DFT results

crystal	system	theory	remark	reaction energy (each species adsorbed separately) [eV]
the reaction CH3CH2I* → CH3CHI* + H* on Rh(111) precovered with 1.3 hfac per nm²	1.57 nm² cell, hfac: hexafluoroacetylacetonate	optB88-vdW//rev-vdW-DF2	not checked against measurements	0.04